DFT results

crystal, case, theory, remark, bond length B-C [Å], bond length B-Si (to the surface) [Å], height above the adsorbate-free surface's top heavy atom [Å]
"bare Si(100), with buckled dimers (p(2×2))", "B atom (in C2H6B; bonded to 2 C, and to Si of the surface) of reacted BMe3 (split into C2H6B (on Si) and CH3 (on Si)), coverage 0.85 per nm²", r²SCAN+rVV10, other products may be lower, 1.56, 2.03, 1.7